First-principles data

Calculations on Sr3BSbN2 [P212121] with r2SCAN+rVV10 yield a volume per atom of 23.6 A^3/atom. Calculations on CsCl-type IrTm with r²SCAN yield a root-mean-square band velocity at E_F of 6.95 10⁵ m/s, a plasma energy along the a direction of 3.98 eV, a b-axis plasma energy ħω_p of 3.98 eV and a c-axis plasma frequency of 3.98 eV. With r²SCAN, we obtain for rhombohedral Y5Ge4 [R3, #146] a shear modulus of 37 GPa and a Young's modulus (Y) of 94 GPa. Calculations on orthorhombic Sn3HfO8 [Pmmm, #47] with HSE06 yield a computed minimum direct energy gap of 3.19 eV and a computed SOC-corrected band gap of 3.19 eV. With r2SCAN+U, we obtain for monoclinic Mo2WCuCsO10 [P21/m, #11] a crystallographic density D_x of 5.48 g cm⁻³ and an E_compound − E_competing phases of 29 meV/atom. Calculations on orthorhombic AlRu6Ti3Si2 [Immm, #71] with r²SCAN yield a bulk modulus K of 252 GPa. With HSE06, we obtain for CdZn2Sn3N6 [P31m] a computed minimum direct energy gap of 1.58 eV and a computed SOC-corrected band gap of 1.36 eV. With r2SCAN+rVV10, we obtain for Cu4NiPt4IrTe11I4 [C2/m] a formation enthalpy of -0.25 eV per atom.